DFT results

pair of neutral Sc and La atoms in vacuum, lowest electronic state found, relative to the separate atoms | scalar-relativistic Hartree-Fock (remark: not checked against measurements) | interatomic potential at 0.7 Å: 634.1 eV | interatomic potential at 0.8 Å: 405.6 eV | interatomic potential at 0.9 Å: 272.2 eV | interatomic potential at 1 Å: 183.1 eV | interatomic potential at 1.1 Å: 122.3 eV | interatomic potential at 1.2 Å: 83.40 eV
gas-phase dissociative ionization e⁻ + Ni(CO)(PMe3) → Ni(CO) + PMe3⁺ + 2 e⁻ | r²SCAN-D4//ωB97X-D3(BJ) (remark: not checked against measurements) | thermochemical onset at 0 K: 9.65 eV
N substituting for O near the a-Al₂O₃/a-InGaZnO₄ interface, 0.2 Å into the amorphous InGaZnO4 from interface 1 | HISS (remark: one site in one model; the glass itself may hold the carrier; includes a wider rearrangement of the stack; the same calculation in HSE06 missed its lab check) | (+2/0) charge transition level above the a-InGaZnO₄ VBM: 2.91 eV | (+2/-1) charge transition level above the a-InGaZnO₄ VBM: 2.91 eV
In-Ga-Zn oxide (amorphous, 4:1:1 metal atomic ratio), O atom (bonded to 3 In and 1 Ga; 2.70 Å from the defect) at an O vacancy (charge +2; the missing O was bonded to 3 In and 1 Ga; nearest metals In at 2.2 Å, In at 2.4 Å, Ga at 2.6 Å, In at 2.8 Å and In at 3.8 Å) | HSE06 on r²SCAN geometries (remark: such values missed their lab check; a learned potential made the glass) | ¹⁷O quadrupolar coupling constant C_Q: 3.93 MHz
α-quartz SiO₂ (#154), substitutional tin on the silicon site, charge -1, spin 1/2, about C1 symmetry, nucleus: Si with 4 O at 1.57 to 1.63 Å, 3.37 Å from the atom with the most spin | DD-PBE0 on HSE06 geometries (remark: a lower, rearranged state exists) | local spin population from Voronoi analysis: 0.003 electrons
amorphous InGaZnO4 (cooled at 3 K/ps), O atom (bonded to 2 In, 1 Ga and 1 Zn; 3.28 Å from the defect) at an O vacancy (charge +2; the missing O was bonded to 2 In, 1 Ga and 1 Zn; nearest metals In at 2.4 Å, In at 2.5 Å, Zn at 2.5 Å, Ga at 2.9 Å and Ga at 3.4 Å) | LAK on r²SCAN geometries (remark: such values missed their lab check; a learned potential made the glass) | ¹⁷O quadrupolar coupling constant C_Q: 4.06 MHz
In-Ga-Zn oxide (amorphous, 4:2:3 metal atomic ratio), Zn atom (bonded to 4 O; 2.63 Å from the defect) at interstitial H (charge -1; as a hydroxyl; nearest metals Zn at 2.4 Å, Zn at 2.4 Å, Ga at 2.5 Å, Zn at 2.6 Å and Ga at 2.8 Å) | HSE06 on r²SCAN geometries (remark: such values missed their lab check; a learned potential made the glass; it may ionize in a larger cell; metals trap two of the electrons, and in HSE06 such forms are almost never as stable as charge +1) | ⁶⁷Zn NMR quadrupolar coupling parameter C_Q: -26.9 MHz
wet-etch step in which aqueous HF cleaves the Si-H bond of SiGe (modeled as the cluster SiH(GeH₃)F-H), 3 further explicit waters, etchant at 1 mol/L, associative path | ωB97M-V/SMD//B3LYP-D4 (remark: this method missed its lab check) | Gibbs free energy barrier at 25 °C (largest rise from the reactants or any preceding minimum): 63.3 kJ/mol | log₁₀(k_TST/s⁻¹) per bond (25 °C, [etchant] = 1 M): 1.7 | common logarithm of the per-bond second-order rate constant k2 in L mol⁻¹ s⁻¹ (Eyring theory, 25 °C, infinite dilution): 1.7
clean NiSi(010) (Pnma setting, b the shortest axis), surface Si atom (bonded to 4 Ni and Si, and to C of the adsorbate; 0.2 Å above the adsorbate-free surface's top heavy atom; one of 2 alike) beside intact adsorbed C2H2, coverage 0.89 per nm² | r²SCAN+rVV10 (remark: the thin slab distorts; the surface is metastable, as it has a lower form) | minimum bond distance r_min(Si–Ni): 2.30 Å | length of the longest silicon–nickel bond: 2.46 Å | internuclear distance of the silicon-silicon bond: 2.48 Å | surface–adsorbate Si–C bond length: 1.89 Å
intermediate species in the gas-phase formation of Rh(SiH₃)(CO)₄ from RhH(CO)₄ and SiH₂ via insertion, singlet, with both the old and the new bonds | ωB97M-V//ωB97X-D3(BJ) (remark: not checked against measurements) | H_rel (298 K, separated reactants as zero): -48.1 kJ/mol
Ta (#229), iodine on a lattice site | LAK + defect scattering theory | dρ_0/dc (c → 0): 7.58 μΩ cm per at.%
one added water molecule (whole or as two hydroxyls) in amorphous In-Ga oxide (In:Ga = 3:1), at a site beside a void where it rests at charge 0 as two hydroxyls, with O bonded to Ga at 1.97 Å, In at 2.23 Å, In at 2.63 Å, and O bonded to Ga at 1.91 Å, In at 2.28 Å, Fermi level at the conduction band minimum, against water vapour | r²SCAN (remark: a learned potential made the glass; not checked against measurements, and a related check on crystals missed; without dispersion; one site in one model) | defect formation energy, q = 0: -1.15 eV